Simulation summary

r²SCAN gives tetragonal Mg4Pd3In (P4/mmm) an E_form of -0.58 eV atom⁻¹.
AM05 gives NiZnAs (P4/nmm) (remark: doubtful: it includes the strain energy of another functional's geometry) a relative energy vs. the F-43m polymorph of -51.69 meV per atom.